At the r2SCAN meta-GGA level, ScTi2PtN (I4/mcm) shows a shear modulus of 100 GPa and a Young's modulus of 255 GPa.

According to r²SCAN+rVV10, hexagonal Sc2Co3Si (P6_3/mmc) has a shear modulus of 67 GPa and a Young's modulus of 173 GPa.

According to r²SCAN+D4, Sb3AsS6 (Pmc21) has a shear modulus of 16 GPa and a Young's modulus of 39 GPa.

At the r²SCAN+rVV10 level, hexagonal SrBe3O4 (P-62c) shows a shear modulus of 85 GPa and a Young's modulus of 215 GPa.

According to r2SCAN meta-GGA, tetragonal NaInS2 (I-42d) has a shear modulus of 10 GPa and a Young's modulus of 26 GPa.

According to r2SCAN meta-GGA, hexagonal Ti5Sn3 (P6_3/mcm) has a shear modulus of 54 GPa and a Young's modulus of 140 GPa.

According to r2SCAN meta-GGA, cubic Hf6Zn6N (Fd-3m) has a shear modulus of 69 GPa and a Young's modulus of 175 GPa.

At the r2SCAN meta-GGA level, Zr8N5 (R-3m) shows a shear modulus of 84.4 GPa and a Young's modulus of 220 GPa.

At the r2SCAN meta-GGA level, orthorhombic BaMg5Ge2 (Immm) shows a shear modulus of 36 GPa and a Young's modulus of 85 GPa.

According to r2SCAN meta-GGA, tetragonal ScHf4TaGe4 (P4/m) has a shear modulus of 89 GPa and a Young's modulus of 221 GPa.

According to r2SCAN meta-GGA, WRu7 (Fm-3m) has a shear modulus of 170 GPa and a Young's modulus of 436 GPa.

According to r2SCAN meta-GGA, La2ZrS5 (Pnma) has a shear modulus of 40 GPa and a Young's modulus of 102 GPa.

At the r²SCAN+U+rVV10 level, tetragonal WMo2O6 (P4_2/mnm) shows a shear modulus of 75 GPa and a Young's modulus of 203 GPa.

At the r2SCAN meta-GGA level, tetragonal Sc3S4 (I4/mmm) shows a shear modulus of 60 GPa and a Young's modulus of 148 GPa.

At the r2SCAN meta-GGA level, Sr7Au5 (C2/m) shows a shear modulus of 12 GPa and a Young's modulus of 33 GPa.

At the r²SCAN+rVV10 level, tetragonal AgCuHgSnSe4 (I-4) shows a shear modulus of 15 GPa and a Young's modulus of 42 GPa.